| Formula | Symmetry | Case | Theory | Theoretical E_gap [eV] | observed |
|---|---|---|---|---|---|
| zinc-blende GaP | F-43m | (110) surface, 7.8 Å film | PBE0@PBE | 2.6 | bulk GaP (zinc blende, F-43m): band gap 2.26 eV (indirect) |
| Al2GaP2As | Imm2 | - | DFT-PBE | 1.5 | - |
| PbSe (lead selenide) | - | atomically thin sheet | DFT (LDA) | 1.8 | - |
| orthorhombic GeN2Zn | - | (100)-oriented surface, 8.3 Å thin film | HSE06@PBE | 2.1 | bulk GeN2Zn (Pna21): band gap 3.2 eV |
| ordered Cs0.75Rb0.25H | Pm-3m | - | DFT-PBEsol | 1.6 | - |
| LuS (lutetium sulfide) | - | thin film exposing the (001) face, ≈11 Å thick, Lu → Y substitution at the outermost Lu sites | DFT-PBEsol | 0.0 | - |
| GeSnO4 | Cmmm | (100) surface, 9.8 Å film | DFT-PBE | 0.5 | - |
| ordered Al0.5Ga0.5N | P4/mmm | - | DFT (LDA) | 1.1 | - |
| Br3Cl3GeHg | - | atomically thin sheet | HSE06@PBE | 3.0 | - |
| NaTl-type LiZn | Fd-3m | (111) surface, 7.0 Å film | DFT (LDA) | 0.0 | - |
| WO2 | P21/c | - | vdW-DF-cx | 0.0 | - |
| CdZn2O3 (cadmium zinc oxide) | Imm2 | - | HSE06@PBE | 1.7 | - |
| ordered Si0.5Sn0.5 | P6_3mc | (10-10)-oriented surface, 7.3 Å film with H-terminated surfaces | HSE06@PBE | 1.5 | - |
| As2KMg4RbS2 | C222 | - | hybrid DFT (HSE06) | 1.7 | - |
| Mg3STe2 | P-3m1 | (11-20)-oriented surface, 4.0 Å thin film | WC | 1.7 | - |
| MgBeO2 (magnesium beryllium oxide) | P3m1 | (11-20)-oriented surface, 4.5 Å thin film | DFT (LDA) | 3.2 | - |